Simulation summary

MoSiGe in P3212, trigonal was studied in r2SCAN+SOC, where its mixing energy relative to MoSi2 and MoGe2 in the P6222 structure equals 32.77 meV/atom. Within hybrid DFT (HSE06), Mo3SiGe5 in C2, monoclinic (remark: doubtful: it includes the strain energy of another functional's geometry) is found to have a mixing energy relative to MoSi2 and MoGe2 in the P6222 structure of 14.47 meV/atom. Within hybrid DFT (HSE06), Mo3Si4Ge2 in C2, monoclinic (remark: doubtful: it includes the strain energy of another functional's geometry) is found to have a mixing energy relative to MoSi2 and MoGe2 in the P6222 structure of 24.78 meV/atom.